Relaxed structures from a DFT study of interstitial Zn at the Ga core of the perfect 60° dislocation in GaAs (F-43m)

They can include metastable forms and reference structures, such as a clean host or a free molecule. Learned potentials proposed many of the starting structures, and made any amorphous part.

The defect in the dipole's cell (As288Ga288Zn, charge +2), relaxed in r2SCAN:
577
Lattice="18.9511 -19.7375 -0.8986 22.6495 19.7375 0.508 0 0 16.0337" pbc="T T T"
As 24.815 -0.431 -0.228
As 23.012 -3.71 0.013
Ga 18.337 -2.885 -0.001
Ga 25.311 -2.865 0.014
Ga 23.179 -6.173 0.142
As 16.102 -3.758 0.087
As 20.66 -16.841 0.21
Ga 23.043 -16.017 0.207
As 23.196 -13.553 0.237
As 25.607 -10.275 0.232
Ga 20.93 -9.453 0.223
As 20.875 -6.993 0.164
As 27.947 -6.922 0.207
Ga 16.27 -6.197 0.224
As 30.301 -3.435 0.185
Ga 16.129 -16.025 0.269
As 16.278 -13.575 0.327
Ga 25.56 -12.767 0.253
Ga 18.585 -12.737 0.266
As 18.626 -10.284 0.267
Ga 27.95 -9.446 0.272
Ga 30.275 -5.994 0.271
Ga 14.072 -9.478 0.386
As 14.014 -7.058 0.391
Ga 11.649 -3.021 0.417
As 11.142 -0.646 0.385
As 11.787 -10.286 0.512
Zn 35.203 -4.486 0.504
Ga 32.778 -2.676 0.49
Ga 9.478 -6.369 0.621
As 7.164 -7.048 0.725
As 9.473 -3.987 0.744
As 40.452 -0.386 0.664
As 33.496 -0.296 0.741
Ga 35.91 0.469 0.695
As 36.461 2.881 0.838
Ga 5.182 -2.854 0.876
Ga 1.24 0.468 1.047
Ga 32.135 3.98 1.011
Ga 34.445 7.049 0.961
As 5.716 -0.439 1.073
Ga 8.145 0.327 1.065
As 8.828 2.741 1.139
As 29.898 3.124 1.144
As 32.132 6.365 1.061
Ga 27.561 7.08 1.242
Ga 29.816 10.283 1.164
Ga 11.36 3.436 1.266
As 11.312 5.992 1.252
Ga 13.648 6.892 1.328
As 13.635 9.43 1.276
As 27.523 9.498 1.258
As 16.043 12.72 1.349
Ga 25.344 13.59 1.34
Ga 25.439 3.747 1.413
As 18.405 6.143 1.408
As 25.313 6.191 1.354
Ga 20.712 6.968 1.404
As 20.676 9.433 1.377
Ga 16 10.125 1.353
Ga 22.981 10.273 1.352
As 23.037 12.732 1.381
Ga 18.507 13.477 1.396
As 25.511 16.041 1.42
As 14.448 -0.55 1.545
As 16.251 2.826 1.462
As 23.207 2.86 1.504
Ga 18.553 3.673 1.492
As 18.675 16.009 1.466
Ga 21.171 16.925 1.466
Ga 16.676 0.377 1.669
Ga 23.612 0.422 1.733
As 21.361 -0.443 1.751
As 28.264 -0.343 1.773
As 19.52 -3.72 2.026
Ga 21.792 -2.883 1.988
As 26.596 -3.655 2.065
Ga 14.936 -2.935 2.073
Ga 28.922 -2.747 2.122
Ga 30.252 0.922 2.063
Ga 19.551 -16.011 2.225
Ga 22.046 -12.731 2.242
As 22.096 -10.267 2.23
Ga 24.424 -9.454 2.226
As 17.422 -7.015 2.228
As 24.387 -6.977 2.163
Ga 19.699 -6.173 2.16
Ga 26.708 -6.135 2.19
As 17.208 -16.867 2.261
As 19.715 -13.557 2.263
Ga 15.184 -12.724 2.347
As 29.111 -10.327 2.296
Ga 17.486 -9.459 2.277
As 31.438 -6.902 2.309
As 15.201 -10.293 2.375
Ga 12.873 -6.266 2.413
As 12.752 -3.854 2.4
Ga 10.641 -9.519 2.539
Ga 33.795 -6.177 2.518
As 33.979 -3.623 2.536
As 10.616 -7.122 2.598
Ga 36.514 -2.808 2.63
As 36.977 -0.393 2.687
Ga 39.377 0.446 2.691
Ga 6.08 -6.206 2.754
Ga 8.467 -3.095 2.791
Ga 32.547 0.747 2.79
As 6.163 -3.776 2.856
Ga 35.46 3.799 2.866
As 35.541 6.217 2.944
As 2.283 -0.408 3.048
As 33.17 3.093 2.983
As 9.055 -0.729 3.092
Ga 4.667 0.441 3.077
As 5.214 2.867 3.108
Ga 7.662 3.617 3.139
Ga 30.996 7.122 3.089
As 30.966 9.521 3.147
Ga 28.754 3.914 3.167
As 7.762 6.11 3.163
As 28.717 6.318 3.229
Ga 10.139 6.878 3.237
As 12.668 2.695 3.309
Ga 12.475 10.295 3.272
Ga 26.397 10.307 3.279
As 26.429 12.742 3.329
Ga 13.152 0.224 3.43
As 26.593 2.92 3.423
Ga 14.987 3.619 3.424
As 14.876 6.11 3.358
As 21.883 6.156 3.414
Ga 17.205 6.936 3.402
Ga 24.16 7.006 3.362
As 17.187 9.425 3.383
As 24.115 9.455 3.35
Ga 19.521 10.236 3.384
As 19.587 12.708 3.429
Ga 21.92 13.555 3.394
Ga 24.461 16.9 3.443
As 19.764 2.853 3.522
Ga 22.036 3.699 3.493
As 22.114 16.015 3.485
As 17.899 -0.451 3.721
Ga 20.156 0.406 3.714
Ga 27.03 0.507 3.727
As 24.817 -0.431 3.781
As 23.013 -3.71 4.022
Ga 18.337 -2.885 4.008
Ga 25.312 -2.865 4.025
As 16.102 -3.758 4.095
As 20.654 -16.853 4.22
Ga 23.037 -16.022 4.216
As 23.194 -13.556 4.245
As 25.606 -10.276 4.241
Ga 20.93 -9.452 4.232
As 20.875 -6.993 4.172
As 27.949 -6.922 4.218
Ga 16.27 -6.197 4.232
Ga 23.178 -6.173 4.151
As 30.319 -3.435 4.199
Ga 16.129 -16.024 4.281
As 16.278 -13.575 4.336
Ga 25.558 -12.768 4.262
Ga 18.584 -12.736 4.276
As 18.626 -10.283 4.276
Ga 27.949 -9.446 4.283
Ga 30.283 -5.999 4.297
Ga 14.071 -9.478 4.395
As 14.014 -7.058 4.399
Ga 11.649 -3.021 4.426
As 11.141 -0.647 4.394
As 11.787 -10.286 4.52
Ga 9.478 -6.37 4.629
Ga 32.796 -2.686 4.602
As 7.164 -7.049 4.734
As 40.437 -0.427 4.679
As 33.494 -0.295 4.747
Ga 35.917 0.463 4.717
As 9.474 -3.988 4.753
As 36.462 2.878 4.848
Ga 5.181 -2.854 4.885
Ga 32.135 3.979 5.02
Ga 34.445 7.049 4.971
As 5.716 -0.44 5.083
Ga 8.144 0.327 5.074
Ga 1.217 0.453 5.059
As 8.828 2.741 5.148
As 32.132 6.365 5.07
As 29.9 3.118 5.152
Ga 29.816 10.282 5.174
Ga 11.359 3.438 5.275
As 11.314 5.993 5.261
Ga 13.647 6.903 5.339
Ga 27.561 7.08 5.25
As 13.65 9.432 5.29
As 27.523 9.498 5.267
Ga 25.339 13.589 5.35
Ga 25.439 3.747 5.422
As 18.406 6.143 5.421
As 25.313 6.191 5.363
Ga 20.712 6.971 5.414
As 20.673 9.435 5.392
Ga 15.988 10.248 5.37
Ga 22.977 10.277 5.361
As 16.067 12.744 5.384
As 23.032 12.735 5.394
Ga 18.423 13.548 5.42
As 25.511 16.04 5.434
As 16.251 2.827 5.472
As 23.208 2.86 5.513
Ga 18.552 3.675 5.501
As 18.638 16.009 5.497
Ga 21.013 16.882 5.492
As 14.448 -0.55 5.554
Ga 16.676 0.377 5.678
Ga 23.612 0.422 5.741
As 21.361 -0.443 5.759
As 28.269 -0.349 5.782
As 19.519 -3.72 6.034
Ga 21.791 -2.883 5.995
As 26.599 -3.656 6.071
Ga 14.935 -2.935 6.082
Ga 28.932 -2.756 6.138
Ga 30.257 0.917 6.079
Ga 19.546 -16.015 6.232
As 22.095 -10.268 6.238
Ga 24.423 -9.454 6.235
As 17.422 -7.015 6.237
As 24.386 -6.978 6.171
Ga 19.699 -6.173 6.169
Ga 26.707 -6.136 6.198
As 17.206 -16.875 6.269
As 19.714 -13.56 6.272
Ga 22.045 -12.732 6.25
As 29.114 -10.324 6.305
Ga 17.486 -9.459 6.285
As 31.467 -6.893 6.321
Ga 15.183 -12.724 6.355
As 15.201 -10.293 6.384
Ga 12.873 -6.266 6.421
As 12.752 -3.854 6.409
Ga 10.641 -9.519 6.548
Ga 33.835 -6.13 6.473
As 34.016 -3.643 6.524
As 10.616 -7.122 6.606
Ga 36.451 -2.846 6.592
As 36.974 -0.425 6.7
Ga 39.362 0.435 6.691
Ga 6.079 -6.206 6.763
Ga 8.467 -3.095 6.799
Ga 32.555 0.745 6.806
As 6.163 -3.776 6.864
Ga 35.462 3.798 6.874
As 33.171 3.093 6.991
As 35.541 6.216 6.953
As 9.055 -0.729 7.1
As 2.278 -0.412 7.056
Ga 4.661 0.439 7.085
As 5.212 2.865 7.116
Ga 7.66 3.617 7.147
Ga 30.997 7.12 7.098
Ga 28.755 3.912 7.174
As 7.762 6.11 7.171
As 28.717 6.317 7.236
Ga 10.139 6.88 7.245
As 30.966 9.519 7.155
As 12.668 2.697 7.317
Ga 12.478 10.307 7.273
Ga 26.396 10.308 7.287
As 26.428 12.743 7.338
Ga 13.151 0.225 7.438
As 26.594 2.92 7.431
Ga 14.987 3.624 7.433
As 14.877 6.114 7.365
As 21.882 6.157 7.423
Ga 17.202 6.953 7.409
Ga 24.159 7.007 7.371
As 17.178 9.435 7.375
As 24.114 9.457 7.358
Ga 19.506 10.254 7.392
As 19.574 12.724 7.414
Ga 21.905 13.565 7.405
As 19.764 2.854 7.53
Ga 22.035 3.7 7.502
As 22.105 16.022 7.476
Ga 24.443 16.896 7.451
As 17.899 -0.451 7.729
Ga 20.156 0.406 7.722
Ga 27.03 0.506 7.73
As 24.817 -0.432 7.788
As 23.012 -3.711 8.029
Ga 18.336 -2.884 8.016
Ga 25.312 -2.867 8.029
As 16.102 -3.758 8.104
As 20.652 -16.856 8.227
Ga 23.035 -16.023 8.224
As 25.606 -10.277 8.249
Ga 20.929 -9.453 8.24
As 20.874 -6.994 8.181
As 27.952 -6.922 8.224
Ga 16.27 -6.197 8.241
Ga 23.177 -6.173 8.159
As 30.329 -3.432 8.205
Ga 16.127 -16.027 8.285
As 16.278 -13.577 8.344
As 23.193 -13.557 8.253
Ga 25.557 -12.768 8.269
Ga 18.584 -12.737 8.283
As 18.626 -10.284 8.284
Ga 27.949 -9.444 8.288
Ga 30.284 -5.991 8.288
Ga 14.071 -9.478 8.403
As 14.014 -7.058 8.408
Ga 11.649 -3.021 8.434
As 11.141 -0.646 8.403
As 11.787 -10.286 8.529
Ga 32.855 -2.726 8.51
Ga 9.478 -6.369 8.638
As 7.164 -7.048 8.742
As 40.433 -0.433 8.681
Ga 35.911 0.458 8.711
As 9.474 -3.988 8.761
As 33.5 -0.313 8.755
Ga 5.179 -2.854 8.893
As 36.463 2.874 8.855
Ga 32.136 3.976 9.028
Ga 34.446 7.048 8.978
As 5.715 -0.44 9.09
Ga 8.143 0.328 9.082
Ga 1.21 0.45 9.064
As 32.133 6.362 9.079
As 8.828 2.741 9.156
As 29.9 3.119 9.16
Ga 29.816 10.283 9.181
Ga 11.359 3.44 9.283
As 11.315 5.995 9.268
Ga 13.647 6.91 9.344
Ga 27.561 7.08 9.258
As 13.654 9.437 9.293
As 27.523 9.498 9.275
Ga 25.439 3.748 9.428
As 18.404 6.147 9.425
As 25.313 6.191 9.37
Ga 20.709 6.976 9.421
As 20.669 9.44 9.394
Ga 15.994 10.262 9.366
Ga 22.974 10.28 9.369
As 23.029 12.737 9.398
As 16.061 12.755 9.37
Ga 18.419 13.557 9.415
Ga 25.336 13.591 9.357
As 25.51 16.041 9.437
As 16.251 2.828 9.479
As 23.208 2.86 9.52
Ga 18.552 3.678 9.509
As 18.623 16.021 9.478
Ga 21.002 16.873 9.484
As 14.448 -0.549 9.563
Ga 16.676 0.379 9.686
Ga 23.612 0.422 9.748
As 21.36 -0.443 9.767
As 28.265 -0.346 9.787
As 19.519 -3.72 10.042
Ga 21.791 -2.883 10.003
As 26.594 -3.657 10.078
Ga 14.936 -2.934 10.09
Ga 28.923 -2.755 10.12
Ga 30.257 0.914 10.079
Ga 19.546 -16.015 10.238
As 22.094 -10.268 10.246
Ga 24.423 -9.455 10.242
As 17.422 -7.015 10.245
As 24.386 -6.979 10.179
Ga 19.699 -6.174 10.177
Ga 26.706 -6.136 10.2
As 17.206 -16.875 10.275
As 19.714 -13.56 10.279
Ga 22.045 -12.733 10.258
As 29.114 -10.324 10.311
Ga 17.486 -9.459 10.293
As 31.466 -6.892 10.319
Ga 15.183 -12.724 10.362
As 15.201 -10.293 10.392
Ga 12.873 -6.265 10.43
As 12.752 -3.854 10.417
Ga 33.835 -6.13 10.457
As 34.016 -3.642 10.513
Ga 10.641 -9.518 10.556
As 10.616 -7.122 10.615
Ga 36.451 -2.846 10.578
As 36.975 -0.425 10.699
Ga 39.363 0.435 10.689
Ga 6.079 -6.206 10.77
Ga 8.467 -3.095 10.807
Ga 32.558 0.738 10.798
As 6.163 -3.776 10.871
Ga 35.462 3.796 10.878
As 33.171 3.088 11.002
As 35.541 6.215 10.961
As 9.056 -0.728 11.108
As 2.279 -0.412 11.06
Ga 4.661 0.44 11.091
As 5.212 2.865 11.123
Ga 30.996 7.121 11.106
Ga 7.661 3.618 11.154
Ga 28.754 3.913 11.181
As 7.762 6.11 11.179
As 28.717 6.318 11.244
As 30.966 9.52 11.163
As 12.669 2.697 11.325
Ga 10.139 6.881 11.251
Ga 12.478 10.308 11.271
Ga 26.396 10.308 11.295
As 26.428 12.743 11.344
Ga 13.152 0.226 11.446
As 26.593 2.921 11.439
Ga 14.987 3.625 11.44
As 14.877 6.114 11.371
As 21.882 6.157 11.428
Ga 17.202 6.954 11.414
Ga 24.159 7.007 11.378
As 17.178 9.437 11.375
As 24.113 9.457 11.364
Ga 19.507 10.255 11.396
As 19.575 12.725 11.409
Ga 21.906 13.566 11.41
As 19.764 2.854 11.537
Ga 22.035 3.7 11.509
As 22.107 16.023 11.471
Ga 24.445 16.896 11.454
As 17.899 -0.451 11.737
Ga 20.156 0.406 11.73
Ga 27.028 0.508 11.736
As 24.815 -0.431 11.796
As 23.011 -3.711 12.038
Ga 18.337 -2.884 12.024
Ga 25.31 -2.865 12.037
As 16.102 -3.758 12.112
As 20.654 -16.853 12.234
Ga 23.038 -16.022 12.231
Ga 20.93 -9.453 12.248
As 20.874 -6.993 12.189
As 27.947 -6.922 12.23
Ga 16.27 -6.197 12.249
Ga 23.178 -6.173 12.167
As 30.304 -3.434 12.206
Ga 16.128 -16.024 12.29
As 23.194 -13.556 12.262
Ga 25.558 -12.768 12.277
Ga 18.584 -12.736 12.29
As 18.626 -10.284 12.292
As 25.606 -10.276 12.257
Ga 27.949 -9.445 12.294
Ga 30.279 -5.997 12.281
As 16.278 -13.575 12.352
Ga 14.071 -9.478 12.412
As 14.014 -7.058 12.416
Ga 11.649 -3.02 12.443
Ga 32.795 -2.675 12.414
As 11.142 -0.646 12.411
As 11.787 -10.286 12.537
Ga 9.478 -6.369 12.646
As 40.439 -0.426 12.683
Ga 35.918 0.459 12.705
As 7.164 -7.048 12.75
As 9.474 -3.987 12.77
As 33.494 -0.304 12.769
Ga 5.182 -2.854 12.9
As 36.462 2.876 12.863
Ga 32.135 3.978 13.036
Ga 34.445 7.049 12.986
As 5.717 -0.439 13.096
Ga 8.145 0.328 13.09
Ga 1.218 0.453 13.069
As 32.132 6.364 13.086
As 8.828 2.741 13.163
As 29.898 3.123 13.169
Ga 29.816 10.283 13.189
Ga 11.36 3.439 13.29
As 11.314 5.994 13.275
Ga 27.56 7.08 13.266
As 13.65 9.434 13.295
As 27.523 9.499 13.283
Ga 25.439 3.747 13.437
As 18.405 6.145 13.429
As 25.312 6.191 13.378
Ga 13.647 6.905 13.35
Ga 20.712 6.971 13.427
As 20.673 9.435 13.396
Ga 15.989 10.252 13.363
Ga 22.978 10.277 13.376
As 16.069 12.749 13.356
As 23.033 12.736 13.401
Ga 18.425 13.55 13.408
Ga 25.34 13.589 13.365
As 25.512 16.041 13.44
As 16.252 2.827 13.487
As 23.207 2.86 13.529
Ga 18.552 3.676 13.516
As 18.642 16.012 13.459
Ga 21.017 16.883 13.476
As 14.449 -0.55 13.571
Ga 16.676 0.378 13.694
As 21.36 -0.443 13.776
As 28.262 -0.343 13.796
Ga 23.612 0.422 13.757
Ga 21.792 -2.883 14.012
As 19.52 -3.72 14.051
As 26.593 -3.656 14.087
Ga 14.936 -2.935 14.098
Ga 28.918 -2.748 14.136
Ga 30.251 0.92 14.087
Ga 19.551 -16.011 14.245
As 24.386 -6.978 14.187
Ga 19.699 -6.174 14.185
Ga 26.707 -6.135 14.209
As 17.208 -16.866 14.283
As 19.715 -13.557 14.287
Ga 22.046 -12.731 14.266
As 22.095 -10.267 14.255
As 29.112 -10.325 14.319
Ga 17.486 -9.459 14.302
Ga 24.424 -9.454 14.25
As 17.422 -7.015 14.254
As 31.441 -6.895 14.329
Ga 15.183 -12.725 14.371
As 15.201 -10.293 14.401
Ga 12.873 -6.266 14.438
Ga 33.805 -6.162 14.413
As 12.752 -3.854 14.426
As 34.005 -3.601 14.503
Ga 36.529 -2.797 14.541
Ga 10.641 -9.519 14.564
As 10.616 -7.122 14.623
As 36.981 -0.389 14.714
Ga 39.38 0.448 14.69
Ga 6.08 -6.206 14.779
Ga 8.467 -3.095 14.816
Ga 32.547 0.745 14.815
As 6.163 -3.775 14.88
Ga 35.46 3.798 14.885
As 33.169 3.092 15.008
As 35.541 6.216 14.969
As 9.056 -0.728 15.117
As 2.284 -0.407 15.068
Ga 4.668 0.442 15.1
As 5.215 2.867 15.132
Ga 30.996 7.121 15.114
Ga 7.663 3.618 15.162
Ga 28.753 3.915 15.191
As 7.763 6.111 15.187
As 30.966 9.521 15.171
As 12.668 2.696 15.333
As 28.717 6.319 15.253
Ga 10.14 6.879 15.258
Ga 12.476 10.3 15.273
Ga 26.397 10.307 15.303
As 26.592 2.922 15.448
Ga 14.987 3.62 15.449
As 14.876 6.111 15.378
As 21.883 6.156 15.437
Ga 17.205 6.939 15.422
Ga 24.16 7.005 15.387
As 17.187 9.429 15.369
As 24.115 9.455 15.372
Ga 19.521 10.237 15.404
As 19.589 12.709 15.393
As 26.429 12.742 15.352
Ga 21.922 13.556 15.42
Ga 13.152 0.225 15.455
As 19.764 2.853 15.546
Ga 22.036 3.699 15.518
As 22.117 16.018 15.463
Ga 24.464 16.901 15.461
As 17.899 -0.451 15.746
Ga 20.156 0.406 15.739
Ga 27.027 0.509 15.748
